Computed values

compound & symmetry & functional & real part of the dielectric function at 633 nm & imaginary part of the relative permittivity at 633 nm \\
\hline
CuSr & No. 62 & DFT (r2SCAN) & -9.4 & 9.5 \\
Ni2NbTeSe2 & No. 11 & r2SCAN+rVV10 & 8.8 & 12 \\
CaNb2Al4 & I4/mmm & DFT (r2SCAN) & 2.4 & 18 \\
SnRhNiMg & No. 216 & DFT (r2SCAN) & -0.78 & 12 \\